DFT results

Within r2SCAN+U, V2CdO4 in I41/a (temperature: 300) (remark: without scattering by spins) is found to have a lattice thermal conductivity in its best direction at 300 K by the Boltzmann equation in r2SCAN+U of 11.03 W/(m K), a mean lattice thermal conductivity with one isotope of each element at 300 K by the Boltzmann equation in r2SCAN+U of 10.98 W/(m K), a lattice thermal conductivity along a at 300 K by the Boltzmann equation in r2SCAN+U of 11.03 W/(m K), a lattice thermal conductivity along b at 300 K by the Boltzmann equation in r2SCAN+U of 11.03 W/(m K) and a lattice thermal conductivity along c at 300 K by the Boltzmann equation in r2SCAN+U of 10.49 W/(m K).
Mg4NiO5 in P63/mmc (temperature: 300) was studied in r2SCAN+U (remark: without scattering by spins), where its lattice thermal conductivity in its best direction at 300 K by the Boltzmann equation in r2SCAN+U equals 22.16 W/(m K), its mean lattice thermal conductivity with one isotope of each element at 300 K by the Boltzmann equation in r2SCAN+U equals 20.60 W/(m K), its lattice thermal conductivity along a at 300 K by the Boltzmann equation in r2SCAN+U equals 22.16 W/(m K), its lattice thermal conductivity along b at 300 K by the Boltzmann equation in r2SCAN+U equals 22.16 W/(m K) and its lattice thermal conductivity along c at 300 K by the Boltzmann equation in r2SCAN+U equals 12.60 W/(m K).
Within r2SCAN+U, MnMgF4 in Cmmm (temperature: 300) (remark: without scattering by spins) is found to have a lattice thermal conductivity in its best direction at 300 K by the Boltzmann equation in r2SCAN+U of 13.25 W/(m K), a mean lattice thermal conductivity with one isotope of each element at 300 K by the Boltzmann equation in r2SCAN+U of 10.14 W/(m K), a lattice thermal conductivity along a at 300 K by the Boltzmann equation in r2SCAN+U of 7.62 W/(m K), a lattice thermal conductivity along b at 300 K by the Boltzmann equation in r2SCAN+U of 9.47 W/(m K) and a lattice thermal conductivity along c at 300 K by the Boltzmann equation in r2SCAN+U of 13.25 W/(m K).
Within r2SCAN+U, VSbO4 (vanadium antimonate) in I41md (temperature: 300, grain: 50) (remark: without scattering by spins) is found to have a lattice thermal conductivity in its best direction at 300 K by the Boltzmann equation in r2SCAN+U of 37.28 W/(m K), a mean lattice thermal conductivity with one isotope of each element at 300 K by the Boltzmann equation in r2SCAN+U of 33.35 W/(m K), a lattice thermal conductivity along a at 300 K by the Boltzmann equation in r2SCAN+U of 31.07 W/(m K), a lattice thermal conductivity along b at 300 K by the Boltzmann equation in r2SCAN+U of 31.07 W/(m K) and a lattice thermal conductivity along c at 300 K by the Boltzmann equation in r2SCAN+U of 37.28 W/(m K).
Within r2SCAN+U, NiMg3O4 in Pm-3m (temperature: 300, grain: 20) (remark: without scattering by spins) is found to have a lattice thermal conductivity in its best direction at 300 K by the Boltzmann equation in r2SCAN+U of 38.87 W/(m K), a mean lattice thermal conductivity with one isotope of each element at 300 K by the Boltzmann equation in r2SCAN+U of 40.99 W/(m K), a lattice thermal conductivity along a at 300 K by the Boltzmann equation in r2SCAN+U of 38.87 W/(m K), a lattice thermal conductivity along b at 300 K by the Boltzmann equation in r2SCAN+U of 38.87 W/(m K) and a lattice thermal conductivity along c at 300 K by the Boltzmann equation in r2SCAN+U of 38.87 W/(m K).
MoLaO3 in Pnma (temperature: 300) was studied in r2SCAN+U (remark: without scattering by spins), where its lattice thermal conductivity in its best direction at 300 K by the Boltzmann equation in r2SCAN+U equals 5.72 W/(m K), its mean lattice thermal conductivity with one isotope of each element at 300 K by the Boltzmann equation in r2SCAN+U equals 5.49 W/(m K), its lattice thermal conductivity along a at 300 K by the Boltzmann equation in r2SCAN+U equals 5.72 W/(m K), its lattice thermal conductivity along b at 300 K by the Boltzmann equation in r2SCAN+U equals 5.45 W/(m K) and its lattice thermal conductivity along c at 300 K by the Boltzmann equation in r2SCAN+U equals 5.14 W/(m K).
MgCo2MnO6 in R3 (temperature: 300) was studied in r2SCAN+U (remark: without scattering by spins), where its lattice thermal conductivity in its best direction at 300 K by the Boltzmann equation in r2SCAN+U equals 35.77 W/(m K), its mean lattice thermal conductivity with one isotope of each element at 300 K by the Boltzmann equation in r2SCAN+U equals 34.70 W/(m K), its lattice thermal conductivity along a at 300 K by the Boltzmann equation in r2SCAN+U equals 33.76 W/(m K), its lattice thermal conductivity along b at 300 K by the Boltzmann equation in r2SCAN+U equals 33.76 W/(m K) and its lattice thermal conductivity along c at 300 K by the Boltzmann equation in r2SCAN+U equals 35.77 W/(m K).
monoclinic lanthanum dititanate (temperature: 300) was studied in r2SCAN+U, where its lattice thermal conductivity in its best direction at 300 K by the Boltzmann equation in r2SCAN+U equals 2.42 W/(m K), its mean lattice thermal conductivity with one isotope of each element at 300 K by the Boltzmann equation in r2SCAN+U equals 1.95 W/(m K), its share of the heat-carrying phonons' scattering that is by four-phonon collisions at 300 K by the Boltzmann equation in r2SCAN+U equals 8.9 %, its free path beyond which half of the heat is carried at 300 K by the Boltzmann equation in r2SCAN+U equals 11.5 nm, its lattice thermal conductivity along a at 300 K by the Boltzmann equation in r2SCAN+U equals 2.42 W/(m K) and its lattice thermal conductivity along b at 300 K by the Boltzmann equation in r2SCAN+U equals 2.20 W/(m K).
Within r2SCAN+U, CuCsO2 in Cmcm (temperature: 300) is found to have a lattice thermal conductivity in its best direction at 300 K by the Boltzmann equation in r2SCAN+U of 11.70 W/(m K), a mean lattice thermal conductivity with one isotope of each element at 300 K by the Boltzmann equation in r2SCAN+U of 4.76 W/(m K), a share of the heat-carrying phonons' scattering that is by four-phonon collisions at 300 K by the Boltzmann equation in r2SCAN+U of 18.0 %, a free path beyond which half of the heat is carried at 300 K by the Boltzmann equation in r2SCAN+U of 8.6 nm, a lattice thermal conductivity along a at 300 K by the Boltzmann equation in r2SCAN+U of 1.11 W/(m K) and a lattice thermal conductivity along b at 300 K by the Boltzmann equation in r2SCAN+U of 1.18 W/(m K).
Rh2PtNiO6 in R3 (temperature: 300) was studied in r2SCAN+U (remark: without scattering by spins), where its lattice thermal conductivity in its best direction at 300 K by the Boltzmann equation in r2SCAN+U equals 37.56 W/(m K), its mean lattice thermal conductivity with one isotope of each element at 300 K by the Boltzmann equation in r2SCAN+U equals 37.53 W/(m K), its lattice thermal conductivity along a at 300 K by the Boltzmann equation in r2SCAN+U equals 37.56 W/(m K), its lattice thermal conductivity along b at 300 K by the Boltzmann equation in r2SCAN+U equals 37.56 W/(m K) and its lattice thermal conductivity along c at 300 K by the Boltzmann equation in r2SCAN+U equals 36.12 W/(m K).
SrNi7Al6O18 in P-1 (temperature: 300) was studied in r2SCAN+U (remark: without scattering by spins), where its lattice thermal conductivity in its best direction at 300 K by the Boltzmann equation in r2SCAN+U equals 5.32 W/(m K), its mean lattice thermal conductivity with one isotope of each element at 300 K by the Boltzmann equation in r2SCAN+U equals 4.50 W/(m K), its lattice thermal conductivity along a at 300 K by the Boltzmann equation in r2SCAN+U equals 4.94 W/(m K), its lattice thermal conductivity along b at 300 K by the Boltzmann equation in r2SCAN+U equals 4.45 W/(m K) and its lattice thermal conductivity along c at 300 K by the Boltzmann equation in r2SCAN+U equals 4.26 W/(m K).
Within r2SCAN+U, MnMgRb2F6 in Fm-3m (temperature: 300) (remark: without scattering by spins) is found to have a lattice thermal conductivity in its best direction at 300 K by the Boltzmann equation in r2SCAN+U of 3.34 W/(m K), a mean lattice thermal conductivity with one isotope of each element at 300 K by the Boltzmann equation in r2SCAN+U of 3.35 W/(m K), a lattice thermal conductivity along a at 300 K by the Boltzmann equation in r2SCAN+U of 3.34 W/(m K), a lattice thermal conductivity along b at 300 K by the Boltzmann equation in r2SCAN+U of 3.34 W/(m K) and a lattice thermal conductivity along c at 300 K by the Boltzmann equation in r2SCAN+U of 3.34 W/(m K).